First-principles data

an α-PbO$_{2}$-type (TiO$_{2}$)_16 cell with Ta occupying 3 and Li occupying 1 of the Ti positions (most stable of the configurations tested, unstressed, C2 space group) was studied in HSE06 on r2SCAN+rVV10 geometries (remark: not checked against measurements; the α-PbO2-type cell's phonons weren't tested), where its calculated band gap equals 4.3 eV.
antipolar orthorhombic (Pbca) Hf0.5Zr0.5O2 with C on 3.12% of the anion sites and compensating vacancies on 3.12% of the O sites (stress-free, one quasi-random Hf16Zr16C2O60 cell) was studied in LDA (remark: not checked against measurements), where its calculated band gap (counting any defect levels) equals 2.2 eV.
Within HSE06 on r2SCAN+rVV10 geometries, monoclinic (P21/c) Hf0.5Zr0.5O2 with Y on 12.5% of the cation sites and F on 6.25% of the anion sites (stress-free, one quasi-random Hf14Zr14Y4O60F4 cell) (remark: not checked against measurements) is found to have a calculated band gap (counting any defect levels) of 5.6 eV.
Within HSE06 on r2SCAN+rVV10 geometries, polar orthorhombic (Pca21) Hf0.5Zr0.5O2 with Al on 3.12% of the cation sites and P on 3.12% of the cation sites (stress-free, one quasi-random Hf15Zr15AlPO64 cell, lowest unconstrained path found for polarization reversal in 32 formula units) (remark: the saddle is unconfirmed) is found to have a calculated band gap (at the transition state) of 5.6 eV.
wurtzite ZnO with Ca on 8.33% of the cation sites ((0001) film at +1% biaxial strain, one quasi-random Zn44Ca4O48 cell, lowest unconstrained path found for polarization reversal in 48 formula units) was studied in HSE06 on r2SCAN+rVV10 geometries, where its calculated band gap (at the transition state) equals 2.8 eV.
the SnS-type monolayer SnGeSe$_{2}$ with Ge and Se in the upper half and Sn and Se in the lower half (initialized with a polar distortion and relaxed) was studied in HSE06 on r2SCAN+rVV10 geometries (remark: not checked against measurements), where its calculated band gap equals 1.6 eV.
tetragonal (P42/nmc) ZrO2 with Y on 3.12% of the cation sites and Cl on 1.56% of the anion sites (stress-free, one quasi-random Zr31YO63Cl cell) was studied in HSE06 on r2SCAN+rVV10 geometries (remark: not checked against measurements), where its calculated band gap (counting any defect levels) equals 5.6 eV.
wurtzite AlN with Si on 6.25% of the cation sites and compensating vacancies on 2.08% of the cation sites ((0001) film at +1% biaxial strain, one quasi-random Al44Si3N48 cell, uniform polarization reversal through the layered hexagonal structure) was studied in HSE06 on r2SCAN+rVV10 geometries, where its calculated band gap (at the transition state) equals 4.6 eV.